Simulation summary

r²SCAN gives Ag<sub>Rh</sub> in Rh<sub>3</sub>Pt (Pm-3m, #221) (1 out of 24) an a of 3.844 Å, a ⟨d⟩ from the doped site to its 12 NNs of 2.757 Å and a ΔV/V (per-atom volumes) of 0.704 %.

GGA-PBEsol gives Y<sub>4</sub>Au<sub>2</sub>MgGa (C2/m, #12) an a of 8.700 Å, a unit-cell edge length b of 5.056 Å, a c of 8.975 Å, a density of 7.525 g/cm3, a mean nearest-neighbour (NN) spacing of 3.008 Å and an average bond length from Mg to its 14 closest atoms of 3.275 Å.

r²SCAN gives Sc<sub>Ta</sub> (next to 7 Mo and 1 W) in Ta<sub>6</sub>WMo<sub>5</sub> (Immm, #71) (8.33% Sc-doped) an a of 4.559 Å, a unit-cell edge length b of 6.447 Å, a c of 13.69 Å, a ⟨d⟩ from the doped site to its 8 NNs of 2.835 Å and a ΔV/V (per-atom volumes) of 0.652 %.

r²SCAN predicts that VCr (Imma, #74) has an a of 2.893 Å, a unit-cell edge length b of 4.023 Å, a c of 8.357 Å, a density of 7.030 g/cm3, a mean nearest-neighbour (NN) spacing of 2.467 Å and a shortest interatomic distance d<sub>min</sub> of 2.455 Å.

r²SCAN gives Fe<sub>Si</sub> in chalcopyrite magnesium silicon arsenide (1 out of 8) an a of 5.888 Å, a c of 10.85 Å, a ⟨d⟩ from the doped site to its 4 NNs of 2.386 Å and a ΔV/V (per-atom volumes) of 0.460 %.

r²SCAN gives Pb substituting for In in PdNiIn4 (Fmmm) (1 in 16) an a of 9.116 Å, a unit-cell edge length b of 9.030 Å, a c of 11.58 Å, a ⟨d⟩ from the doped site to its 4 NNs of 2.868 Å and a ΔV/V (per-atom volumes) of 1.036 %.

r²SCAN gives Hf<sub>5</sub>Si<sub>4</sub> (P4<sub>1</sub>2<sub>1</sub>2, #92) an a of 7.038 Å and a c of 12.83 Å. In the lab, it shows a = 7.04, c = 12.83 Å (Zr5Si4 type).

HSE gives Ba2CoSi2O7 (C2/c) an a of 8.473 Å, a unit-cell edge length b of 10.75 Å and a c of 8.486 Å.

r²SCAN predicts that Zr<sub>2</sub>Ge (P-62m, #189) has an a of 7.449 Å, a c of 3.810 Å, a density of 6.940 g/cm3, a mean nearest-neighbour (NN) spacing of 2.812 Å and a shortest interatomic distance d<sub>min</sub> of 2.702 Å.

r²SCAN gives Zr substituting for Nb in Ti3Nb2Ru5 (P-1) (1 in 6) an a of 3.096 Å, a unit-cell edge length b of 6.950 Å, a c of 6.996 Å, a ⟨d⟩ from the doped site to its 14 NNs of 2.914 Å and a ΔV/V (per-atom volumes) of 0.727 %.

r²SCAN gives I<sub>Se</sub> in ordered Cd<sub>0.25</sub>Hg<sub>0.75</sub>Se (I-42m, #121) (1 out of 16) an a of 6.246 Å, a c of 12.40 Å, a ⟨d⟩ from the doped site to its 4 NNs of 3.095 Å and a ΔV/V (per-atom volumes) of 2.693 %.

r²SCAN gives Ta substituting for Hf (6-fold site) in Hf3Ge2 (P4/mbm) (4.17% Ta) an a of 7.106 Å, a c of 3.688 Å, a ⟨d⟩ from the doped site to its 6 NNs of 2.774 Å and a ΔV/V (per-atom volumes) of -0.663 %.

r²SCAN predicts that Ga substituting for In in Hf3Fe2In3 (P31m) (1 in 9) has an a of 7.209 Å, a c of 3.227 Å, a ⟨d⟩ from the doped site to its 12 NNs of 2.985 Å and a ΔV/V (per-atom volumes) of -1.250 %.

r²SCAN predicts that Hg<sub>Ga</sub> in Mg<sub>3</sub>Ru<sub>3</sub>Ga<sub>2</sub>B (P31m, #157) (1 out of 6) has an a of 6.887 Å, a c of 3.092 Å, a ⟨d⟩ from the doped site to its 9 NNs of 2.716 Å and a ΔV/V (per-atom volumes) of 1.808 %.

r²SCAN predicts that Mg<sub>Fe</sub> in RbFeS<sub>2</sub> (Immm, #71) (1 out of 8) has an a of 5.559 Å, a unit-cell edge length b of 6.874 Å, a c of 11.58 Å, a ⟨d⟩ from the doped site to its 4 NNs of 2.400 Å and a ΔV/V (per-atom volumes) of 2.152 %.

r²SCAN gives Sb<sub>Se</sub> in Cu<sub>2</sub>CdSiS<sub>2</sub>Se<sub>2</sub> (Fmm2, #42) (1 out of 8) an a of 7.873 Å, a unit-cell edge length b of 8.001 Å, a c of 10.68 Å, a ⟨d⟩ from the doped site to its 4 NNs of 2.569 Å and a ΔV/V (per-atom volumes) of 1.645 %.

r²SCAN gives PtPd<sub>2</sub>Ni<sub>5</sub> (Pmm2, #25) an a of 3.598 Å, a unit-cell edge length b of 3.714 Å and a c of 7.419 Å.

r²SCAN predicts that Ge<sub>Si</sub> (next to 1 Rh, 1 Si and 7 Y) in Y<sub>3</sub>RhSi<sub>3</sub> (P-1, #2) (1 out of 12) has an a of 4.227 Å, a unit-cell edge length b of 5.701 Å, a c of 12.89 Å, a ⟨d⟩ from the doped site to its 9 NNs of 2.926 Å and a ΔV/V (per-atom volumes) of 0.341 %.

r²SCAN gives Cl<sub>Se</sub> in CdAl<sub>2</sub>S<sub>3</sub>Se (P1, #1) (1 out of 5) an a of 5.730 Å, a unit-cell edge length b of 5.768 Å, a c of 6.424 Å, a ⟨d⟩ from the doped site to its 3 NNs of 2.555 Å and a ΔV/V (per-atom volumes) of 1.409 %.

r²SCAN gives Pt4NiAu (P4/mmm) an a of 2.773 Å and a c of 11.65 Å.

r²SCAN predicts that Bi substituting for Ge (next to 1 Ge and 3 Si) in GeSi2 (Amm2) (1 in 12) has an a of 12.95 Å, a unit-cell edge length b of 3.939 Å, a c of 10.88 Å, a ⟨d⟩ from the doped site to its 4 NNs of 2.666 Å and a ΔV/V (per-atom volumes) of 2.411 %.

r²SCAN predicts that Sb substituting for Nb in Zr3Ti2NbN6 (P3m1) (1 in 4) has an a of 3.162 Å, a c of 15.44 Å and a ΔV/V (per-atom volumes) of 1.475 %.

r²SCAN gives Ag<sub>8</sub>Sb (I4/mmm, #139) an a of 8.784 Å, a c of 4.242 Å, a density of 9.992 g/cm3, a mean nearest-neighbour (NN) spacing of 2.882 Å and a shortest interatomic distance d<sub>min</sub> of 2.848 Å.

r²SCAN gives Ir3Cu (C2/m) an a of 8.834 Å, a unit-cell edge length b of 2.710 Å and a c of 4.637 Å.